At the r2SCAN+rVV10 level, the reaction O-W(NtBu)2(NMe2)* + N2H4 → O-W(NtBu)2(NHNH2)* + HNMe2 (co-reactant's ligand exchange; following O-H* + W(NtBu)2(NMe2)2 → O-W(NtBu)2(NMe2)* + HNMe2; the grafted W is bonded to one O of the surface) on α-cristobalite SiO2(101) with 4.9 single silanols per nm² (1.63 nm² cell) shows a zero-point correction to the activation barrier (from the adsorbed state) of -0.15 eV, a zero-point correction to the transition-state energy (relative to the separated reactants) of -0.05 eV, a zero-point correction to the adsorption energy before reaction of 0.10 eV and a zero-point correction to the reaction energy (from the separated reactants to the separated products) of 0.00 eV.

According to r2SCAN+rVV10, the reaction O-H* + NbCl5 → O-NbCl4* + HCl (first ligand exchange) on hydroxylated monoclinic-phase HfO₂(1̄11) at 2.3 terminal plus 2.3 bridging OH per nm² (simulation box cross-sectional area: 1.31 nm2) (remark: other bonds change too; the saddle covers only part of the step) has a zero-point correction to the activation barrier (from the adsorbed state) of -0.01 eV and a zero-point correction to the transition-state energy (relative to the separated reactants) of 0.02 eV.

According to r2SCAN+rVV10, the etch step (*Ge)2GeBr2 + HCl(g) → (*Ge)GeBr2Cl + *GeH (HCl breaking the Ge-Ge back bond; once the site has reacted with 1 Br2) on Ge(111) with a full layer of Br, one on each top Ge atom (periodic surface cell, 1.25 nm² in area) (remark: an adsorbed atom starts beneath the surface; includes the strain of a crowded layer; other bonds change too; the saddle covers only a later part of the step) has a zero-point correction to the activation barrier (from the start of the path) of -0.06 eV and a zero-point correction to the transition-state energy (relative to the separated reactants) of -0.04 eV.

According to r2SCAN+rVV10, the etch step (*Si)GeH3 + *Ge-H → *Si + *Ge + GeH4(g) (GeH4 leaving, with a neighbour's H; once the site has reacted with 2 H2) on Si₀.₅Ge₀.₅(100)(2×1) with two H per dimer (one on each atom) (reacting Ge initially has nearest neighbors H at 1.53, 1.53 and 1.54 Å and Si at 2.40 Å and loses its bond to the one at 2.40 Å, 1.22 nm² cell) (remark: one random arrangement of the alloy) has a zero-point correction to the activation barrier of -0.11 eV.

According to r2SCAN+rVV10, the reaction H* + H* → H2(g) (recombinative desorption) at the two atoms of one dimer (Si-H and Si-H) on 2 × 1 H-covered (001) surface of cubic 3C-SiC (slab model with a 1.52 nm² lateral cell) (remark: other bonds change too) has a zero-point correction to the activation barrier of -0.12 eV and a zero-point correction to the reaction energy (to the separated products) of -0.21 eV.

According to r2SCAN+rVV10, the reaction Ni(CO)4 → Ni(CO)3* + CO* (dissociative adsorption) on adsorbate-free Pt(111) (slab model with a 1.07 nm² lateral cell) (remark: its electronic state is in doubt) has a zero-point correction to the activation barrier (from the adsorbed state) of 0.00 eV, a zero-point correction to the transition-state energy (relative to the separated reactants) of 0.01 eV, a zero-point correction to the adsorption energy before reaction of 0.01 eV and a zero-point correction to the reaction energy (from the separated reactants to the product) of 0.02 eV.

According to r2SCAN+rVV10, the reaction O-H* + O-Ta(NMe2)4* → (O)2Ta(NMe2)3* + HNMe2 (later ligand exchange; following O-H* + Ta(NMe2)5 → O-Ta(NMe2)4* + HNMe2; the grafted Ta is bonded to one O and one OH of the surface) on amorphous Ta₂O₅ with 4.7 OH/nm² (slab model with a 1.27 nm² lateral cell) (remark: one patch of a glass that a learned potential made) has a zero-point correction to the activation barrier (from the start of the path) of -0.02 eV and a zero-point correction to the reaction energy (to the separated products) of -0.02 eV.

At the r2SCAN+rVV10 level, the etch step PF3(g) → F (on 1 In) + PF2 (on 1 As) (PF3 breaking its P-F bond) on bare InAs(110) (1.57 nm² cell) (remark: the saddle may be that of another motion) shows a zero-point correction to the activation barrier (from the adsorbed state) of -0.04 eV and a zero-point correction to the transition-state energy (relative to the separated reactants) of -0.01 eV.

At the r2SCAN+rVV10 level, the reaction PH2* → PH* + H* (decomposition of an adsorbed fragment; the group's H moves to a surface Sb atom that is three or more bonds from its site, and its P atom bonds to a surface Ga atom that is two bonds from its site) at two bonded surface atoms (Ga-PH2 and Sb-H) on otherwise clean (110)-oriented GaSb surface (slab model with a 1.58 nm² lateral cell) (remark: the surface rearranged as it relaxed) shows a zero-point correction to the activation barrier of -0.09 eV and a zero-point correction to the reaction energy of -0.04 eV.

At the r2SCAN+rVV10 level, the etch step (*N)(*O)2Si(NH2) + HF(g) + NH3(g) → (*N)(*O)SiF(NH2) + *OH + NH3(g) (HF breaking the Si-O back bond, with NH3 as the proton's relay) on amorphous Si2N2O with 1.7 NH2, 3.4 OH and 3.4 NH per nm² (at the Si that starts bonded to O at 1.63, O at 1.64, N at 1.71 and N at 1.72 Å, whose 1.63 Å bond breaks, 1.18 nm² cell) (remark: a proton is already shared or passed in the adsorbed state; one patch of a glass that a learned potential made; one site of one small amorphous model; other bonds change too; the saddle covers only a later part of the step; the surface is metastable, as it has a lower form) shows a zero-point correction to the activation barrier (from the adsorbed state) of -0.01 eV.

At the r2SCAN+rVV10 level, the reaction NH3(g) → NH2* + H* (dissociative adsorption; NH2 goes to the In rest atom and H to the In adatom) at an adatom and the nearest rest atom (bare In and bare In) on clean InN(0001) with a 2×2 In-adatom reconstruction (slab model with a 1.30 nm² lateral cell) shows a zero-point correction to the activation barrier (from the adsorbed state) of -0.23 eV, a zero-point correction to the transition-state energy (relative to the separated reactants) of -0.13 eV and a zero-point correction to the adsorption energy before reaction of 0.10 eV.

At the r2SCAN+rVV10 level, the reaction H* + H* → H2(g) (recombinative desorption) at two bonded surface atoms (Al-H and As-H) on (110)-oriented AlAs surface, otherwise free of adsorbates (simulation box cross-sectional area: 1.36 nm2) shows a zero-point correction to the activation barrier of -0.07 eV and a zero-point correction to the reaction energy (to the separated products) of -0.11 eV.